First-principles data

[r²SCAN] La3B2N5 (P21/c): mean Bader basin volume (La) = 18.9 Å³, mean Bader basin volume (B) = 2.1 Å³, mean Bader basin volume (N) = 15.2 Å³
[r²SCAN] WCo3 (P-6m2): mean Bader basin volume (W) = 14.5 Å³, mean Bader basin volume (Co) = 11.5 Å³
[r²SCAN] Pd3Pt2Cu4 (C2/m): mean Bader basin volume (Pd) = 14.8 Å³, mean Bader basin volume (Pt) = 17.4 Å³, mean Bader basin volume (Cu) = 10.7 Å³
[r²SCAN] Tl2PaTaO6 (Fm-3m): mean Bader basin volume (Tl) = 23.2 Å³, mean Bader basin volume (Pa) = 15.4 Å³, mean Bader basin volume (Ta) = 9.1 Å³, mean Bader basin volume (O) = 13.0 Å³
[r²SCAN] Ni3Pd2AuSe8 (R3m): mean Bader basin volume (Ni) = 10.8 Å³, mean Bader basin volume (Pd) = 19.0 Å³, mean Bader basin volume (Au) = 25.2 Å³, mean Bader basin volume (Se) = 22.6 Å³
[r²SCAN] Zr3Ta3N (Fd-3m): mean Bader basin volume (Zr) = 15.8 Å³, mean Bader basin volume (Ta) = 21.7 Å³, mean Bader basin volume (N) = 13.3 Å³
[r²SCAN+U] Sr2Mn(PO4)(P2O7) (P21/c): mean Bader basin volume (Sr) = 17.1 Å³, mean Bader basin volume (Mn) = 8.1 Å³, mean Bader basin volume (P) = 2.8 Å³, mean Bader basin volume (O) = 15.0 Å³
[r²SCAN] Y5GaS4 (I4/m): mean Bader basin volume (Y) = 15.6 Å³, mean Bader basin volume (Ga) = 32.5 Å³, mean Bader basin volume (S) = 27.7 Å³